Crystal; Space group; System; experiment; Functional; Result
hexagonal silicon carbide (SiC); P6̄m2, No. 187; -; -; r²SCAN+D3(BJ); "density of electronic states g(E) within roughly 0.2 eV on either side of the Fermi level 0.257 states/eV per atom; average Fermi velocity 11.44 10⁵ m/s; energy relative to the Imm2 phase 692.7 meV atom⁻¹"
monoclinic RbAgAu₆S₄; Cm, No. 8; +2% uniaxial strain along [010]; -; HSE06@PBE; calculated band gap 1.55 eV
rhombohedral ordered Ta₀.₄Nb₀.₆N; R3̄m, No. 166; -; -; PBE; ΔEf -0.91 eV/atom
orthorhombic In₄PAs₂Sb; Amm2, No. 38; +1.6% uniaxial strain along [010], other dimensions held; -; r2SCAN; "elastic strain energy 2.266 meV atom⁻¹; uniaxial tensile stress (negative in compression) 1.520 GPa"
rhombohedral Co₃Cu₃Sn₂; R3̄m, No. 166; -; -; PW91; magnetization M 0.42 Bohr magnetons per atom
anatase-type stannic oxide; -; -1.5% biaxial strain in the (100) plane; "unstrained SnO2 (rutile, P42/mnm): electronic permittivity 4 (directional average); unstrained SnO2 (tetragonal, P42/mnm): refractive index 1.996 (at 589 nm)"; PBEsol; "lowest zone-center optical phonon frequency (negative if imaginary) 143.2 cm^-1; one-third of the trace of the high-frequency dielectric tensor 4.083; static refractive index n(0) averaged over directions 2.021"
cubic Mo₂AgTe₄; Fd3̄m, No. 227; -; -; PBEsol; "density of electronic states g(E) within roughly 0.4 eV on either side of the Fermi level 0.674 states/eV per atom; spin polarization near the Fermi level 24.28 %; max. atomic spin moment ms 1.871 Bohr magnetons"
tin(IV) selenide (SnSe₂); -; two-dimensional structure, on the lattice of SnS2; -; PBE; "nearest-neighbor distance averaged over all atoms 2.699 Å; out-of-plane distance between the outermost atoms 3.301 Å; average Se-site bond length (3 nearest neighbors) 2.699 Å"
hexagonal ordered W₀.₂₅Mo₀.₇₅S₂; P6̄m2, No. 187; -2% biaxial strain in the (0001) plane; -; PET-OMat-S+D3(BJ) (machine-learned potential); volume per atom 16.9 Å3/atom
monoclinic TiMoH; Cm, No. 8; -; -; PET-OMAD-S (machine-learned potential); volume per atom 11.0 Å3/atom
monoclinic Pd₃HgCd₃Sn; Pm, No. 6; +2% biaxial strain in the (100) plane; -; PBE; strain along the (100) plane normal -1.522 %
trigonal ordered CuCl₀.₅Br₀.₅; P3m1, No. 156; -; -; PBE; volume per atom 21.9 Å3/atom